First-principles data

At the mBEEF level, LaRu2GeP (I4mm) (+2% biaxial strain parallel to (001), zero out-of-plane strain) shows a DOS near E_F (about ±0.2 eV) of 0.399 states/eV per atom, a strain energy per atom of 12.94 meV per atom and an average in-plane normal stress (+ tensile, − compressive) of 6.447 GPa.
According to LDA, MgAu2Sn (P4/mmm) has a DOS near E_F (about ±0.2 eV) of 0.311 states/eV per atom.
At the PBEsol level, Mo2AuC (P6_3/mmc) (lattice parameters set to Nb2AuC values) shows a DOS near E_F (about ±0.2 eV) of 0.692 states/eV per atom.
According to HISS, Mg3La (Fm-3m) has a DOS near E_F (about ±0.2 eV) of 0.384 states/eV per atom and an average band velocity magnitude at E_F of 7.294 10⁵ m/s.
According to r²SCAN, Ti2AlN (P63/mmc) (-0.5% biaxial strain in the (0001) plane) has a DOS near E_F (about ±0.2 eV) of 0.451 states/eV per atom, a strain energy per atom of 0.747 meV per atom and an average in-plane normal stress (+ tensile, − compressive) of -1.815 GPa.
At the r²SCAN level, Zr2BiSb (R3m) (uniaxial ε_[0001] = -2.25%, ε_⊥ = 0) shows a DOS near E_F (about ±0.2 eV) of 0.273 states/eV per atom, an average band velocity magnitude at E_F of 2.990 10⁵ m/s, a strain energy per atom of 5.869 meV per atom and a uniaxial stress σ (positive in tension) of -3.313 GPa.
At the r²SCAN level, Zr2V2W3 (R-3m) shows a DOS near E_F (about ±0.2 eV) of 1.090 states/eV per atom.
At the LDA level, ScPdGa (P-6m2) shows a DOS near E_F (about ±0.2 eV) of 0.586 states/eV per atom and an average band velocity magnitude at E_F of 4.412 10⁵ m/s.
According to TM, Nb2WMo (P4mm) has a DOS near E_F (about ±0.2 eV) of 0.599 states/eV per atom and an average band velocity magnitude at E_F of 7.211 10⁵ m/s.
At the OFR2 level, Sc3Zn (I4/mmm) shows a DOS near E_F (about ±0.2 eV) of 1.635 states/eV per atom and an average band velocity magnitude at E_F of 1.679 10⁵ m/s.
At the r2SCAN+SOC level, LaY4 (I4/m) shows a DOS near E_F (about ±0.2 eV) of 1.628 states/eV per atom.
At the LDA level, YPt2Cu3 (Imm2) shows a DOS near E_F (about ±0.2 eV) of 0.241 states/eV per atom.
According to LDA, RuSi2 (P4/mmm) has a DOS near E_F (about ±0.2 eV) of 0.273 states/eV per atom and an average band velocity magnitude at E_F of 4.408 10⁵ m/s.
At the LAK level, Ti3Rh (Fm-3m) (remark: not the ground state; doubtful: the cells may be in different spin or electronic states, so their differences needn't come from the stated change) shows a DOS near E_F (about ±0.2 eV) of 0.535 states/eV per atom and an average band velocity magnitude at E_F of 2.165 10⁵ m/s.
According to PBEsol, BaPtAlSn2 (Imm2) has a DOS near E_F (about ±0.2 eV) of 0.325 states/eV per atom, a Voigt–Reuss–Hill shear modulus of 29.11 GPa, a Young's modulus E in the Hill approximation of 76.93 GPa, a VRH Poisson's ratio of 0.322, a longitudinal sound speed in the polycrystalline material of 3.714 km s⁻¹ and a polycrystalline transverse sound velocity of 1.905 km s⁻¹.
According to r²SCAN, Ti2Zn (P-62m) (lattice parameters set to Ti2Al values) has a DOS near E_F (about ±0.2 eV) of 1.392 states/eV per atom, a direction-averaged Drude plasma frequency of 2.398 eV, an intraband plasma frequency ω_p (E ∥ ab) of 2.417 eV, a Drude plasma energy ħω_p along the c axis of 2.359 eV, a directionally averaged resistivity–mean free path product of 16.09 10⁻¹⁶ Ω m² and a (ρλ)_ab of 16.85 10⁻¹⁶ Ω m².
At the r²SCAN level, NaCO3 (R-3c) shows a DOS near E_F (about ±0.2 eV) of 0.834 states/eV per atom.
According to PBEsol, Zr3RhNi2 (P4/mmm) has a DOS near E_F (about ±0.2 eV) of 1.094 states/eV per atom.
According to HSE06, Hf2As (I4/mmm) has a DOS near E_F (about ±0.2 eV) of 0.476 states/eV per atom and an average band velocity magnitude at E_F of 4.407 10⁵ m/s.
According to HSE06, NbZn2Ga (P4/mmm) (-0.75% uniaxial strain along [100]) has a DOS near E_F (about ±0.2 eV) of 0.180 states/eV per atom, an average band velocity magnitude at E_F of 8.628 10⁵ m/s, a strain energy per atom of 0.518 meV per atom and a uniaxial stress σ (positive in tension) of -1.514 GPa.
According to HSE06, LaGa2 (P6/mmm) has a DOS near E_F (about ±0.2 eV) of 0.400 states/eV per atom and an average band velocity magnitude at E_F of 6.254 10⁵ m/s.
According to PBEsol, hcp Hf (-0.5% (10-10) biaxial strain) has a DOS near E_F (about ±0.2 eV) of 0.805 states/eV per atom, an average band velocity magnitude at E_F of 3.931 10⁵ m/s, a direction-averaged Drude plasma frequency of 4.240 eV, a directionally averaged resistivity–mean free path product of 13.84 10⁻¹⁶ Ω m², a strain energy per atom of 0.823 meV per atom and an average in-plane normal stress (+ tensile, − compressive) of -1.169 GPa.
At the rev-vdW-DF2 level, TiNb2CN2 (I4/mmm) shows a DOS near E_F (about ±0.2 eV) of 0.357 states/eV per atom.
According to LDA+SOC, SrCa2LaIr (P4/mmm) has a DOS near E_F (about ±0.2 eV) of 0.764 states/eV per atom.
At the LAK level, Si3C2Ge (Imm2) shows a DOS near E_F (about ±0.2 eV) of 0.122 states/eV per atom.
At the HSE06 level, Ru2PtNi (Cmmm) (+2.4% (100) biaxial strain) shows a DOS near E_F (about ±0.2 eV) of 0.956 states/eV per atom, an average band velocity magnitude at E_F of 5.047 10⁵ m/s, a strain energy per atom of 21.26 meV per atom and an average in-plane normal stress (+ tensile, − compressive) of 9.872 GPa.
As measured, VB2 (P6/mmm) has a Young's modulus of 510 GPa. According to r²SCAN, VB2 (R-3m) has a DOS near E_F (about ±0.2 eV) of 0.489 states/eV per atom, an average band velocity magnitude at E_F of 4.302 10⁵ m/s, a Voigt–Reuss–Hill shear modulus of 185.7 GPa, a Young's modulus E in the Hill approximation of 445.8 GPa, a stiffness matrix element C11 of 411.7 GPa and a stiffness matrix element C12 of 168.4 GPa.
At the SOGGA level, ZrTi3C4 (Cmmm) shows a DOS near E_F (about ±0.2 eV) of 0.155 states/eV per atom.
According to r2SCAN+SOC, Zr2N (P4_2/mnm) (lattice parameters set to Ti2N values) has a DOS near E_F (about ±0.2 eV) of 0.503 states/eV per atom.
According to r²SCAN, AuPd3In2 (Amm2) has a DOS near E_F (about ±0.2 eV) of 0.302 states/eV per atom, a direction-averaged Drude plasma frequency of 5.875 eV and a directionally averaged resistivity–mean free path product of 13.11 10⁻¹⁶ Ω m².
At the PBEsol+SOC level, TiTaSi (P4/nmm) shows a DOS near E_F (about ±0.2 eV) of 0.594 states/eV per atom.
According to r²SCAN, MgMo4AlC2 (P-6m2) has a DOS near E_F (about ±0.2 eV) of 0.519 states/eV per atom.